* tetragonal LaZnSbO in P4/nmm, N-for-O substitution (NO), in the growth that favours it most: r2SCAN with HSE06 band edges formation energy in the 0 charge state with the Fermi level at the valence band maximum 0.48 eV, formation energy in the -1 charge state with the Fermi level at the valence band maximum 0.49 eV
* LaVO4 in P21/c, V on La's site, in the growth that favours it most: r2SCAN with HSE06 band edges formation energy in the +3 charge state with the Fermi level at the valence band maximum -3.47 eV, formation energy in the +2 charge state with the Fermi level at the valence band maximum -3.02 eV, formation energy in the +1 charge state with the Fermi level at the valence band maximum -0.46 eV, formation energy in the 0 charge state with the Fermi level at the valence band maximum 2.12 eV, formation energy in the -1 charge state with the Fermi level at the valence band maximum 5.64 eV, formation energy in the -2 charge state with the Fermi level at the valence band maximum 10.64 eV